SiGe (F-43m) with Mn on 3.12% of the Ge sites (7.3×10²⁰ cm⁻³), ordered alloy, periodic array of neutral dopants, at the undoped r2SCAN lattice, no spin-orbit coupling by LAK on r²SCAN geometries (remark: not checked against measurements; its carriers are neither clearly free nor bound) => minority-spin energy shift of the lowest split CBM component (doped minus undoped) -0.080 eV, spectral weight of the lowest component of the split conduction band minimum in the minority-spin channel 74 %, shift of the second-lowest minority-spin CBM-derived level upon doping 0.114 eV, spectral weight of the second-lowest minority-spin level derived from the conduction-band edge 7 %, energy shift with doping of the third-lowest level split from the conduction band edge (minority spin) 0.500 eV, third-lowest split CB-edge level spectral weight, minority spin 12 %
F-doped 2H-MoSe$_2$ (P63/mmc, 6.25% of Se sites substituted, 2.0×10²¹ cm⁻³), bulk layered, fixed cell of the undoped crystal (r2SCAN+rVV10), periodic neutral dopants, mirror-only m site, SOC excluded by r²SCAN on r²SCAN+rVV10 geometries (remark: not checked against measurements; another form is close in energy, and other methods may prefer it) => doping-induced conduction band edge shift ΔE$_c$ for the lowest split level (majority spin) -0.900 eV, majority-spin spectral weight of the lowest CBM sublevel 7 %, doping-induced shift of the second-lowest majority-spin CBM sublevel -0.097 eV, spectral weight of the second-lowest component of the split conduction band edge, spin majority 35 %, doping shift of the third-lowest level of the split conduction-band edge in the majority-spin channel -0.001 eV, spectral weight of the third-lowest CBM-derived level (majority spin) 11 %
Se-doped AlSb (F-43m, 5.4×10²⁰ cm⁻³, 3.12% of Sb sites substituted), periodically repeated neutral impurity, at the pure host's r2SCAN+rVV10 lattice constants, SOC not included by TASK on r²SCAN geometries (remark: not checked against measurements; its carriers are neither clearly free nor bound; the conduction band edge is ill-defined) => ΔE$_C$ on doping, lowest sublevel of the split edge -0.138 eV, CB-edge spectral weight in the lowest split level 56 %, ΔE$_C$ on doping, 2nd-lowest sublevel of the split edge 0.071 eV, spectral weight of the second-lowest sublevel of the split CBM 40 %
Se-doped SiGe (F-43m, 3.7×10²⁰ cm⁻³, 1.56% of Si sites substituted), ordered alloy, neutral dopants in a periodic supercell, undoped r2SCAN lattice parameters, -43m site symmetry, without SOC by LAK on r²SCAN geometries (remark: not checked against measurements; its carriers are neither clearly free nor bound; the conduction band edge is ill-defined) => ΔE$_C$ on doping, lowest sublevel of the split edge -0.256 eV, CB-edge spectral weight in the lowest split level 27 %, ΔE$_C$ on doping, 2nd-lowest sublevel of the split edge 0.012 eV, spectral weight of the second-lowest sublevel of the split CBM 47 %, doping-induced shift of the third-lowest sublevel of the split conduction band edge 0.134 eV, w$_3$ of the split conduction band minimum 24 %
3C-SiC (F-43m) with Be on 3.12% of the Si sites (1.5×10²¹ cm⁻³), periodic array of neutral dopants, at the undoped r2SCAN lattice, site symmetry 3m, no spin-orbit coupling by HSE06 on r²SCAN geometries (remark: not checked against measurements; another form is close in energy, and other methods may prefer it; its carriers are neither clearly free nor bound) => minority-spin energy shift of the lowest split CBM component (doped minus undoped) 0.086 eV, spectral weight of the lowest component of the split conduction band minimum in the minority-spin channel 33 %, shift of the second-lowest minority-spin CBM-derived level upon doping 0.173 eV, spectral weight of the second-lowest minority-spin level derived from the conduction-band edge 66 %
P63mc 4H-SiC with 1.56% substitution of Si by Tl (7.6×10²⁰ cm⁻³), uncharged dopants in a regular array, each on a hexagonal site next to 4 carbon atoms, r2SCAN lattice as before doping, 3m symmetry at the dopant, SOC ignored by LAK on r²SCAN geometries (remark: not checked against measurements; another form is close in energy, and other methods may prefer it) => minority-spin energy shift of the lowest split CBM component (doped minus undoped) 0.008 eV, spectral weight of the lowest component of the split conduction band minimum in the minority-spin channel 29 %, shift of the second-lowest minority-spin CBM-derived level upon doping 0.060 eV, spectral weight of the second-lowest minority-spin level derived from the conduction-band edge 59 %
GaAlAs$_2$ (P-4m2) at a substitutional C doping level of 1.4×10²¹/cm³ (12.5% of Ga positions), ordered alloy, neutral dopants in a periodic supercell, undoped r2SCAN lattice parameters, without SOC by HSE06 on r²SCAN geometries (remark: not checked against measurements; its carriers are neither clearly free nor bound; the conduction band edge is ill-defined) => doping-induced conduction band edge shift ΔE$_c$ for the lowest split level (majority spin) -1.177 eV, majority-spin spectral weight of the lowest CBM sublevel 28 %, doping-induced shift of the second-lowest majority-spin CBM sublevel -0.097 eV, spectral weight of the second-lowest component of the split conduction band edge, spin majority 46 %, doping shift of the third-lowest level of the split conduction-band edge in the majority-spin channel 0.677 eV, spectral weight of the third-lowest CBM-derived level (majority spin) 14 %
2H-MoSe$_2$:Cl (P63/mmc, [Cl] = 6.7×10²⁰ cm⁻³, 2.08% of Se sites), bulk, neutral dopants in a periodic supercell, pristine r2SCAN+rVV10 lattice constants, 3m site symmetry, SOC neglected by r²SCAN on r²SCAN+rVV10 geometries (remark: not checked against measurements; another form is close in energy, and other methods may prefer it; the conduction band edge is ill-defined) => doping-induced conduction band edge shift ΔE$_c$ for the lowest split level (majority spin) -0.151 eV, majority-spin spectral weight of the lowest CBM sublevel 33 %, doping-induced shift of the second-lowest majority-spin CBM sublevel -0.048 eV, spectral weight of the second-lowest component of the split conduction band edge, spin majority 12 %, doping shift of the third-lowest level of the split conduction-band edge in the majority-spin channel -0.001 eV, spectral weight of the third-lowest CBM-derived level (majority spin) 49 %
2H-MoTe$_2$:C (P63/mmc, [C] = 5.4×10²⁰ cm⁻³, 2.08% of Te sites), periodically doped bulk layered solid, neutral dopants, cell held at the pristine r2SCAN+rVV10 size and shape, no spin-orbit interaction by TASK on r²SCAN+rVV10 geometries (remark: not checked against measurements) => ΔE$_C$ on doping, lowest sublevel of the split edge -0.322 eV, CB-edge spectral weight in the lowest split level 16 %, ΔE$_C$ on doping, 2nd-lowest sublevel of the split edge 0.004 eV, spectral weight of the second-lowest sublevel of the split CBM 10 %, doping-induced shift of the third-lowest sublevel of the split conduction band edge 0.069 eV, w$_3$ of the split conduction band minimum 58 %
R3m γ-InSe with 3.12% Ge_In (Ge concentration 5.3×10²⁰ cm⁻³), bulk, supercell with neutral dopants, site next to 3 Se and 1 In in the upper (+z) half-layer, fixed undoped r2SCAN+rVV10 lattice, Wyckoff site symmetry 3m, spin-orbit coupling omitted by r²SCAN on r²SCAN+rVV10 geometries (remark: not checked against measurements; another form is close in energy, and other methods may prefer it; its carriers are neither clearly free nor bound; the conduction band edge is ill-defined) => doping-induced conduction band edge shift ΔE$_c$ for the lowest split level (majority spin) -0.277 eV, majority-spin spectral weight of the lowest CBM sublevel 67 %, doping-induced shift of the second-lowest majority-spin CBM sublevel 0.377 eV, spectral weight of the second-lowest component of the split conduction band edge, spin majority 31 %
MgZnO$_2$ (Pmc21) with 12.5% of the Zn sites occupied by Zr (2.6×10²¹ cm⁻³), ordered alloy, neutral dopants in a periodic supercell, undoped r2SCAN lattice parameters, without SOC by HSE06 on r²SCAN geometries (remark: not checked against measurements; the host is distorted throughout the cell; the conduction band edge is ill-defined) => ΔE$_C$ on doping, lowest sublevel of the split edge -1.984 eV, CB-edge spectral weight in the lowest split level 31 %, ΔE$_C$ on doping, 2nd-lowest sublevel of the split edge 1.266 eV, spectral weight of the second-lowest sublevel of the split CBM 48 %
substitutionally Ta-doped HfS$_2$ (P-3m1, 11.1% of Hf sites, 1.7×10²¹ cm⁻³), periodically doped bulk layered solid, neutral dopants, cell held at the pristine r2SCAN+rVV10 size and shape, no spin-orbit interaction by HSE06 on r²SCAN+rVV10 geometries (remark: not checked against measurements; its carriers are neither clearly free nor bound; the conduction band edge is ill-defined) => doping-induced conduction band edge shift ΔE$_c$ for the lowest split level (majority spin) -0.473 eV, majority-spin spectral weight of the lowest CBM sublevel 71 %, doping-induced shift of the second-lowest majority-spin CBM sublevel 0.304 eV, spectral weight of the second-lowest component of the split conduction band edge, spin majority 10 %, doping shift of the third-lowest level of the split conduction-band edge in the majority-spin channel 0.458 eV, spectral weight of the third-lowest CBM-derived level (majority spin) 17 %
c-SrTiO$_3$:Cl (Pm-3m) with Cl_O on 4.17% of O sites, 2.1×10²¹ cm⁻³, periodic charge-neutral doping, pristine r2SCAN lattice constants, SOC not included by HSE06 on r²SCAN geometries (remark: not checked against measurements; forms that distort the whole host were lower) => ΔE$_C$ on doping, lowest sublevel of the split edge -0.094 eV, CB-edge spectral weight in the lowest split level 53 %, ΔE$_C$ on doping, 2nd-lowest sublevel of the split edge 0.110 eV, spectral weight of the second-lowest sublevel of the split CBM 33 %, doping-induced shift of the third-lowest sublevel of the split conduction band edge 0.203 eV, w$_3$ of the split conduction band minimum 11 %
c-Si (Fd-3m) at a substitutional S doping level of 3.9×10²⁰ cm⁻³ (atomic fraction 0.781%), periodic charge-neutral doping, pristine r2SCAN lattice constants, SOC not included by r2SCAN meta-GGA (remark: not checked against measurements; its carriers are neither clearly free nor bound; the conduction band edge is ill-defined) => ΔE$_C$ on doping, lowest sublevel of the split edge -0.175 eV, CB-edge spectral weight in the lowest split level 52 %, ΔE$_C$ on doping, 2nd-lowest sublevel of the split edge 0.054 eV, spectral weight of the second-lowest sublevel of the split CBM 25 %, doping-induced shift of the third-lowest sublevel of the split conduction band edge 0.220 eV, w$_3$ of the split conduction band minimum 21 %
O-doped GaP (F-43m, 6.25% of P sites substituted, 1.5×10²¹ cm⁻³), periodic charge-neutral doping, pristine r2SCAN lattice constants, SOC not included by r2SCAN meta-GGA (remark: not checked against measurements) => ΔE$_C$ on doping, lowest sublevel of the split edge -0.814 eV, CB-edge spectral weight in the lowest split level 9 %, ΔE$_C$ on doping, 2nd-lowest sublevel of the split edge 0.102 eV, spectral weight of the second-lowest sublevel of the split CBM 85 %
2H-WSe2 (P63/mmc) with Te on 6.25% of the Se sites (2.0×10²¹ cm⁻³), bulk layered crystal, periodic array of neutral dopants, at the undoped r2SCAN+rVV10 lattice, no spin-orbit coupling by r²SCAN on r²SCAN+rVV10 geometries (remark: not checked against measurements) => ΔE$_C$ on doping, lowest sublevel of the split edge -0.047 eV, CB-edge spectral weight in the lowest split level 82 %, ΔE$_C$ on doping, 2nd-lowest sublevel of the split edge 0.022 eV, spectral weight of the second-lowest sublevel of the split CBM 10 %